First-principles data

In-doped antipolar orthorhombic Pbca HfO<sub>2</sub> with 6.25% In on the cation sites and 1.56% charge-compensating O vacancies on the O sites, polar-phase (111) in-plane lattice, ε<sub>∥</sub> = +2%, this phase in its lowest-energy epitaxial orientation, single quasirandom Hf<sub>30</sub>In<sub>2</sub>O<sub>63</sub> supercell | r2SCAN+rVV10 | mean Bader charge of In: 2.01 e | mean Bader charge of Hf: 2.73 e | mean Bader charge of O: -1.36 e